Calculated properties

r²SCAN+rVV10 gives LaIn2SnTe4 (P2/m) a nearest neighbours (La–Te) of 3.19 Å, a nearest neighbours (Sn–Te) of 3.21 Å and a nearest neighbours (In–Te) of 3.22 Å.
r²SCAN predicts that NaAu(IO3)4 (P2_1/c) has an electron mass (at 3° from the normal to the bc plane) of 2.9 m_e and an electron mass (at 3° from c) of 22 m_e.
r²SCAN+U gives Rb3NpF7 (Cm) a nearest neighbours (Np–F) of 2.21 Å and a nearest neighbours (Rb–F) of 2.73 Å.
r²SCAN predicts that Cu2Au (Pnma) has a formation energy of -0.04 eV per atom.
r²SCAN predicts that Ba2Sr3Al5Sn (P-6m2) has a states at Fermi level with spin-orbit coupling of 0.36 per eV per atom.
r²SCAN gives shandite-type Ni3Sn2S2 an elastic constant (C11) of 117 GPa, an elastic constant (C12) of 53.5 GPa, an elastic constant (C13) of 59.2 GPa, an elastic constant (C33) of 181 GPa, an elastic constant (C44) of 47.0 GPa and an elastic constant (C14) of -5.2 GPa.
r²SCAN+U predicts that K3Mg2VF9 (P-3m1) has a site moments (V) of 2.27 μB.
r²SCAN gives La2Ag2Ga (C2/m) a width of hyperbolic range of 0.00 eV and a mean interband ε2 from 800 to 2500 nm of 40.